Calculated properties

gaseous In(MeCp), name: (methylcyclopentadienyl)indium by binary-encounter-Bethe (BEB) theory on Hartree-Fock orbitals with an ωB97M-V threshold (remark: not checked against measurements) → peak total electron-impact ionisation cross-section 18.1 Å², electron energy at the ionization cross section maximum 70 eV
bare monoclinic HfO2(-111), surface Hf atom (bonded to 6 O, and to F of the adsorbate; 0.9 Å below the adsorbate-free surface's top heavy atom; one of 3 alike) beside reacted F2 (split into 2 × F (on Hf)), coverage 0.76 per nm² by r2SCAN ΔSCF on r2SCAN+rVV10 geometries (remark: its lab check passed, but had no case like this; its calibration, in a metal, may not carry over; other products may be lower; less sure for a transition metal in a compound) → Hf 4f7/2 binding energy (referenced to the vacuum level of the adsorbate-free surface, calibrated to one measured line) 21.55 eV
Si(110) slab with every first-layer Si singly terminated by H, Mo atom (in Cl2HMoO2; bonded to 2 O, H and 2 Cl) of reacted MoO2Cl2 (turned into Cl2HMoO2 (with H from the slab, on Si)), θ = 0.80 nm⁻² by r2SCAN ΔSCF on r2SCAN+rVV10 geometries (remark: its lab check passed, but had no case like this; its calibration, in a metal, may not carry over; other products may be lower; less sure, as electrons probably drifted into a level that the hole pulls down; less sure for a transition metal in a compound) → Mo 3d5/2 binding energy (referenced to the vacuum level of the adsorbate-free surface, calibrated to one measured line) 235.66 eV
CH₃CHC adsorbed on the Al/Co-terminated CoAl(110) surface by rev-vdW-DF2 → total net Bader charge summed over the adsorbate atoms -0.83 e, adsorption-induced work function change at a coverage of one adsorbate per 0.91 nm² -0.51 eV, highest harmonic wavenumber of the adsorbate 3004 1/cm
full-Heusler Ni₂HfSn [Fm3̄m], structure optimized with r2SCAN by DFT (PBEsol) → Fermi velocity averaged over the Fermi surface 4.56 ×10⁵ m/s
NiSi (nickel monosilicide) [Pnma], V_Si–N complex, N coordination: 2 Si + 2 Ni, one Ni shifted from Ni site to Si site, includes vacancy creation, reference states: gaseous N₂ for N, pure element for removed Si by PBEsol on rescaled r2SCAN geometries (remark: not checked against measurements) → dissolution energy neglecting zero-point vibrations 3.06 eV, energy of solution corrected for zero-point vibrations using r2SCAN frequencies 3.11 eV
cleavage of the Al–O bond of the aluminum silicate cluster model Al(OH)₂(H₂O)-OSi(OH)₃ by HF₂⁻ in water, 3 additional explicit H₂O, etchant at 1 mol L⁻¹, path starting with binding of the new group at the metal center by LC-ωPBE-D3(BJ)/SMD//B3LYP-D4 (remark: this method missed its lab check; the metal has fewer neighbors than in many solids, so may react far more easily than its film; the metal may hold too few waters; ωB97M-V's barriers on metals are below measured ones; forms with a further bridge, which can be much lower, were left out) → effective activation Gibbs energy at 25 °C (maximum rise above the lowest preceding minimum, reactants included) 54.6 kJ mol⁻¹, log10 of the per-bond transition state theory rate in s⁻¹ at 25 °C in 1 M etchant 3.2
fluorinated β-Ga2O3(010), with 11.6 F per nm², ligand transfer F* + HBr → Br* + HF, which hands Br to a top Ga atom (originally bonded to 3 F and 2 O), 1.37 nm² cell by r2SCAN+rVV10 (remark: the surface is metastable, as it has a lower form) → r(Br–Ga) for the newly formed bond, product 2.48 Å
Si(SiH₃)₂(OH)-H + HO₂⁻ reaction (aqueous Si-H oxidation, cluster model of Si), microsolvated by 3 additional H2O, c(etchant) = 1 mol/L, oxidation in multiple steps by LC-ωPBE-D3(BJ)/SMD//B3LYP-D4 (remark: this method missed its lab check) → relative Gibbs energy of the pre-reactive complex (25 °C, separated reactants as zero) -13.1 kJ mol⁻¹, Gibbs free energy change at 25 °C from the separated reactants to transition state 1 (Si-O bond-forming step) 21.1 kJ mol⁻¹, Gibbs free energy of the intermediate (adduct) relative to the separated reactants at 25 °C 5.7 kJ mol⁻¹, ΔG(25 °C) for separated reactants → TS2 (Si–H and O–O cleavage with H–O formation and H transfer) 71.8 kJ mol⁻¹, ΔG_PC relative to isolated reactants (T = 25 °C) -446.6 kJ mol⁻¹
amorphous ZrO2 on amorphous Al2O3, Al atom (bonded to 4 O at 1.77 to 1.82 Å; 4.6 Å into the amorphous Al2O3 from the interface) in a stack by PBEsol ΔSCF on HSE06 geometries (remark: atoms' shifts narrowly missed their lab check; one small model of the interface; the frozen core made Al's shifts 12% off in test molecules) → Al 2p binding energy shift relative to the average inside the amorphous Al₂O₃ 0.29 eV, Al 2p BE shift due to initial-state effects, relative to the average BE inside the a-Al₂O₃ layer 0.25 eV, final-state part of the Al 2p CLS (vs. a-Al₂O₃ interior mean) 0.04 eV
Mo(110), with half a layer of O in threefold hollows (2×1), Cl atom (bonded to 3 Mo of the surface) of reacted MoCl5 (split into Cl4Mo (on Mo and O) and Cl (on Mo)), coverage 0.89 per nm² by r2SCAN ΔSCF on r2SCAN+rVV10 geometries (remark: not checked against measurements; other products may be lower) → Cl 2p3/2 XPS chemical shift referenced to Cl bonded to H in the free HCl molecule after addition of the adsorbate-free surface's work function -3.45 eV, Cl 2p3/2 CLS in the initial-state approximation, relative to Cl bonded to H in gas-phase HCl, after addition of the adsorbate-free slab's work function 0.86 eV, screening term in ΔE_B(Cl 2p3/2) relative to H-bound Cl in HCl(g), with the adsorbate-free work function φ added to the Fermi-referenced E_B -4.31 eV
the intrinsic stacking fault on (111) in a random fcc Au0.75Pd0.25 alloy, without segregation by RPBE on r2SCAN geometries (remark: the same calculation in r2SCAN missed its lab check) → excess energy of the fault per unit area 62.3 mJ/m²
amorphous oxide with a metal composition of In:Ga:Zn = 2:1:1, O atom (bonded to 2 Ga and 2 Zn; 2.82 Å from the defect) at an O vacancy holding one H (charge -1; as H on metal; the missing O was bonded to 1 Ga and 2 Zn; nearest metals Zn at 1.6 Å, Ga at 1.6 Å, Zn at 2.2 Å, Zn at 2.6 Å and In at 3.3 Å) by r2SCAN meta-GGA (remark: such values missed their lab check; a learned potential made the glass; the structure isn't a minimum in HSE06; it may ionize in a larger cell; metals trap two of the electrons, and in HSE06 such forms are almost never as stable as charge +1) → nuclear quadrupole coupling constant C_Q of ¹⁷O 2.00 MHz, electric-field-gradient (EFG) asymmetry η 0.78
dissociative ionization of gaseous GeH₂(NH₂) by electron impact to give GeH₂ + NH₂⁺ + 2 e⁻ by r2SCAN-D4//ωB97X-D3(BJ) (remark: not checked against measurements) → minimum energy thermochemically required for the reaction at 0 K 13.72 eV
first intermediate in the aqueous cleavage of the Si-O bond of Si(OH)F2-OSiH3 (a cluster model of SiO2) by water (helped by H2SO4), 3 further explicit waters, etchant at 1 mol/L, its parts already together, associative path; at this point: adduct by ωB97M-V/SMD//B3LYP-D4 → Si–O(leaving group) Wiberg bond index 0.67, IAO atomic charge at the Si centre 1.99 e, leaving O atom charge (IAO) -1.02 e
NH₂(ads) on surface-fluorinated monoclinic-phase ZrO₂(1̄11) with 18.0 F per 100 Å², undissociated, 0.75 molecules/nm² by r2SCAN+rVV10 (remark: not checked against measurements; the surface is metastable, as it has a lower form) → adsorption energy, defined as E(adsorbate/surface) − E(surface) − E(free adsorbate) -1.11 eV